Crystal, Symmetry, Case, Functional, Remark, Result
Mn₂NiO₈, -, "substitutional ruthenium impurity at the manganese site in a sheet, substituted fraction x = 1/6", r2SCAN meta-GGA, -, cell spin magnetic moment 7 Bohr magnetons; maximum site-projected spin moment 1.502 Bohr magnetons
ordered Ba₀.₅Sr₀.₅MgIn₃, C222, -, r2SCAN meta-GGA, -, average distance between Ba and its 16 nearest neighbours 3.809 angstrom
ordered BiAsSe₂Te₀.₅S₀.₅, P2/m, -, rev-vdW-DF2, -, energy relative to the composition-weighted average of BiAsSe₂Te and BiAsSe₂S in their R3̄m forms 16.35 meV/atom
SrRu₂IrGa₄, R3̄m, -, MS-PBEl, -, D(E) averaged from about 0.4 eV below to about 0.4 eV above EF 0.505 states/eV per atom
Sc₅SiS₄(110) surface, I4/m, film thickness 17.5 Å, HSE06 hybrid DFT, doubtful: it includes the strain energy of another functional's geometry, surface energy σ 0.84 J/m²
K2NiO2, -, "(110) film, about 11 Å thick, with Fe for the outermost Ni", r2SCAN meta-GGA, -, ionization potential (IP) 3.46 eV
ordered W₀.₅Mo₀.₅SiC₂, P3m1, -, DFT (PBEsol), -, E_f 0.19 eV per atom
InNO2, P3121, -, r2SCAN meta-GGA, -, density ρ 4.326 g/cm3; mean nearest-neighbour distance 1.634 angstrom; lattice parameter along the a axis 5.454 angstrom; c-axis lattice parameter 7.190 angstrom; average distance between In and its 10 nearest neighbours 2.999 angstrom